First-principles data

[DFT (r2SCAN)] LaAlS₂ [Pmn2₁] (remark: doubtful): directionally averaged hole effective mass (harmonic mean) = 0.690 mₑ